CaLa3C (space group P21/c) by r2SCAN meta-GGA → zz component of the Ca electric-field-gradient tensor in its principal axis system -0.86 ×10²¹ V/m², η_Q(Ca) 0.30, magnitude of C_Q(Ca) 0.849 MHz, position of the highest-frequency peak in the calcium NQR spectrum 0.180 MHz, zz component of the C electric-field-gradient tensor in its principal axis system -0.94 ×10²¹ V/m², η_Q(C) 0.92
Sc5Pd2Ga5 (space group Immm) by r2SCAN meta-GGA → zz component of the Pd electric-field-gradient tensor in its principal axis system 2.02 ×10²¹ V/m², η_Q(Pd) 0.79, magnitude of C_Q(Pd) 32.2 MHz, position of the highest-frequency peak in the palladium NQR spectrum 8.82 MHz
orthorhombic Ga3V4Zn (space group Pmna, No. 53) by r2SCAN meta-GGA → zz component of the Zn electric-field-gradient tensor in its principal axis system -6.34 ×10²¹ V/m², η_Q(Zn) 0.42, magnitude of C_Q(Zn) 18.7 MHz, position of the highest-frequency peak in the zinc NQR spectrum 5.43 MHz
tetragonal CuFeNNi2 (space group P4/mmm, No. 123) by r2SCAN meta-GGA → zz component of the Fe electric-field-gradient tensor in its principal axis system -1.76 ×10²¹ V/m², η_Q(Fe) 0.00, zz component of the Ni electric-field-gradient tensor in its principal axis system -4.13 ×10²¹ V/m², η_Q(Ni) 0.56, magnitude of C_Q(Ni) 16.2 MHz, position of the highest-frequency peak in the nickel NQR spectrum 8.50 MHz
hexagonal ordered Sc2Ge0.5Si0.5C (space group P-6m2, No. 187) by r2SCAN meta-GGA → zz component of the Ge electric-field-gradient tensor in its principal axis system -27.9 ×10²¹ V/m², η_Q(Ge) 0.00, magnitude of C_Q(Ge) 132 MHz, position of the highest-frequency peak in the germanium NQR spectrum 22.0 MHz, zz component of the Si electric-field-gradient tensor in its principal axis system -10.7 ×10²¹ V/m², η_Q(Si) 0.00
monoclinic Cl2CrO2 (space group P21, No. 4) by r2SCAN+rVV10 → zz component of the Cr electric-field-gradient tensor in its principal axis system -5.27 ×10²¹ V/m², η_Q(Cr) 0.27, magnitude of C_Q(Cr) 19.1 MHz, position of the highest-frequency peak in the chromium NQR spectrum 9.67 MHz
ZnAl5 (space group Amm2) by r2SCAN meta-GGA → zz component of the Zn electric-field-gradient tensor in its principal axis system -0.88 ×10²¹ V/m², η_Q(Zn) 0.51, magnitude of C_Q(Zn) 2.58 MHz, position of the highest-frequency peak in the zinc NQR spectrum 0.741 MHz
LaScNi2 (space group R-3m) by r2SCAN meta-GGA → zz component of the La electric-field-gradient tensor in its principal axis system -4.05 ×10²¹ V/m², η_Q(La) 0.00, magnitude of C_Q(La) 20.2 MHz, position of the highest-frequency peak in the lanthanum NQR spectrum 4.32 MHz, zz component of the Sc electric-field-gradient tensor in its principal axis system 6.37 ×10²¹ V/m², η_Q(Sc) 0.00